Computed values

| Formula | Case | Method | Remark | a_iso(¹¹⁹Sn) [MHz] | A_dip(¹¹⁹Sn) (A∥ = A_iso + 2A_dip) [MHz] |
|---|---|---|---|---|---|
| rutile tin dioxide | Sn-site Ni (NiSn), charge -2, spin 1, about D2h symmetry, nucleus: Sn with 6 O at 2.01 to 2.09 Å, 3.68 Å from the atom with the most spin, mean of 4 alike | r2SCAN on HSE06 geometries | the isotropic part lacks core polarization | -75.8 | -1.60 |